Computed values

With RPA@r2SCAN, we obtain for KNaPH in P3m1 a heat of formation of -0.42 eV/atom.
With RPA@r2SCAN, we obtain for Ti2MoNi in P4/mmm a heat of formation of -0.23 eV/atom.